Task: estimate the mBEEF result for tetragonal HgRb2GeSe4 (I-4) (remark: doubtful: it includes the strain energy of another functional's geometry).
Answer: energy of formation -0.79 eV per atom

Q: What does MACE-MPA-0 (machine-learned potential) give for tetragonal Al5CuNi3Ir (P4mm)?
A: The energy of formation is -0.62 eV per atom.

Task: estimate the PET-OMat-S (machine-learned potential) result for Zr3Ge2 (P4/mbm).
Answer: energy of formation -0.83 eV per atom

Q: What does GAM give for orthorhombic ordered Cd0.2Hg0.8S0.2Te0.8 (Imm2) (remark: doubtful: it includes the strain energy of another functional's geometry)?
A: The energy of formation is -0.07 eV per atom.

Task: estimate the hybrid DFT (HSE06) result for Sc2MnRh3 (Cmmm) (remark: doubtful: it includes the strain energy of another functional's geometry).
Answer: energy of formation -1.08 eV per atom

Q: What does MS-PBEl give for In3AlSb2As2 (Amm2)?
A: The energy of formation is -0.18 eV per atom.

Q: What does r2SCAN+D3(BJ)-ATM give for tetragonal Zn2AgY3 (P4/mmm)?
A: The energy of formation is -0.38 eV per atom.

Q: What does vdW-DF give for trigonal SnAl2Sr3O9 (P-3m1) (remark: doubtful: it includes the strain energy of another functional's geometry)?
A: The energy of formation is -2.77 eV per atom.

Task: estimate the DFT (r2SCAN) result for monoclinic Zn4Mg2Se5Te (Cm).
Answer: energy of formation -0.97 eV per atom

Experimentally, MgSe (NaCl type (B1), Fm-3m) has a formation enthalpy of -272 kJ/mol (298 K).
Q: What does DFT (LDA) give for NiAs-type magnesium selenide (remark: doubtful: it includes the strain energy of another functional's geometry)?
A: The energy of formation is -1.28 eV per atom.

Q: What does DFT (LDA) give for orthorhombic InBa (Cmcm) (remark: doubtful: it includes the strain energy of another functional's geometry)?
A: The energy of formation is -0.50 eV per atom.

Q: What does DFT (r2SCAN) give for MgPb2S2Se (P-3m1)?
A: The energy of formation is -0.94 eV per atom.